We ran r²SCAN on orthorhombic AgLi$_2$PS$_4$ (Pmn2$_1$, #31) and found that its electron effective mass along the a axis is 0.52 m_0, its electron effective mass along the c axis is 1.2 m_0 and its conduction-band effective mass along b is 4.8 m_0.

When monoclinic Bi$_3$PtTe (P2$_1$/m, #11) is calculated with r2SCAN+rVV10, the optical reflectivity R at 450 nm is 63 %, the optical reflectivity R at 550 nm is 59 %, the optical reflectivity R at 633 nm is 62 % and the optical reflectivity R at 650 nm is 62 %.

When ScPd4Ag3 (I4/mmm) is calculated with r²SCAN, the position of the reflectivity dip is 430 nm and the reflectivity at the dip is 56 %.

We ran r²SCAN on orthorhombic RuCoMn$_6$ (Cmmm, #65) and found that its interband contribution to ε$_2$ at 3 eV is 20 and its interband contribution to ε$_2$ at 5 eV is 7.5.

We ran r²SCAN on tetragonal K$_5$O$_2$Cl (I4/mcm, #140) and found that its minimum K–O interatomic distance is 2.55 Å and its minimum K–Cl interatomic distance is 3.36 Å.

When monoclinic Ni$_3$La$_4$C$_5$ (C2/m, #12) is calculated with r²SCAN, the C–C nearest-neighbor distance is 1.34 Å, the minimum Ni–C interatomic distance is 1.82 Å and the minimum La–C interatomic distance is 2.52 Å.

We ran r²SCAN on orthorhombic SnCoMg (Pnma, #62) and found that its total DOS at the Fermi energy calculated with SOC is 0.29 per eV per atom.

When CaMg2In (Pmmn) is calculated with r²SCAN, the In 5s PDOS per atom integrated over occupied states is 1.6, the centre of gravity of the occupied In 5s states with respect to the Fermi energy is -5.69 eV, the In 5p PDOS per atom integrated over occupied states is 3.9 and the centre of gravity of the occupied In 5p states with respect to the Fermi energy is -1.93 eV.